At the PBE+D3(BJ) level, CdCl2 (R-3m) ((0001) biaxial strain, ε = +2%) shows an ε⊥ (normal to the (0001) plane) of -2.047 %.
At the PET-MAD-S 1.6 (machine-learned potential) level, HfSnO4 (Cmmm) (-0.5% strain applied along the [010] axis) shows a V/N of 12.3 Å³/atom.
According to DFT-PBEsol, K2CuBiCl6 (Fm-3m) has a theoretical lowest direct bandgap of 1.706 eV.
According to DFT-r2SCAN, Mg6SeTe5 (Cmmm) (+2.4% biaxial strain parallel to (001), zero out-of-plane strain) has a theoretical band gap Eg of 1.00 eV.